Calculated properties

α-cristobalite SiO₂(101) surface with 4.9 single silanol groups per nm², band of the bend of OH bonded to Si (one mode per cell) at the reacting site after the step O-H* + HfCp(NMe2)3 → O-Hf(NMe2)3* + CpH, slab model with a cell area of 1.6 nm² by rev-vdW-DF2 (remark: not checked against measurements; the product may have lower forms) → infrared intensity (per cell, field normal to the surface) 19 km/mol
H/Si(110) (H-capped everywhere but the reacting site), band of the Si-H stretch of SiH bonded to Ge and two Si (one mode per cell) beside the reacting site before the step SiH2Cl2(g) → SiH2Cl* + Cl* (at two bonded surface atoms (bare Ge and bare Ge)), slab model with a cell area of 1.3 nm² by DFT (PBEsol) (remark: not checked against measurements) → infrared intensity (per cell, field normal to the surface) 6.7 km/mol